Simulation summary

NbMoS₃Se, freestanding sheet, -1.5% uniaxial strain along a shortest lattice vector by DFT-PBE (remark: doubtful) -> work function Φ 6.0 eV
HfSnSe₂Te₂, freestanding sheet by DFT (LDA) (remark: doubtful) -> work function Φ 5.4 eV